Calculated properties

Ni(CH2CHCH2) adsorbed on Si-terminated NiSi2(111) precovered with 7.8 Si per nm², 1.15 nm² cell by rev-vdW-DF2 (remark: the surface itself rearranges) => shortest bond from adsorbate Ni to surface Si 2.30 Å, shortest bond from adsorbate Ni to surface Ni 2.63 Å, shortest bond from adsorbate C to surface Si 1.92 Å, longest C-H bond length within the adsorbate 1.11 Å, longest Ni-C bond length within the adsorbate 2.13 Å, longest C-C bond length within the adsorbate 1.50 Å